Simulation summary

crystal	case	functional	remark	stable charge state q for E_F anywhere in the Si0.75Ge0.25 band gap [e]
a regular Si-Si bond with added H and Cl near the interface of SiO2 on Si0.75Ge0.25(001) strained to Si	1.6 Å into the Si0.75Ge0.25 from interface 1	hybrid DFT (HSE06)	one site in one model; shallow levels aren't counted	0.00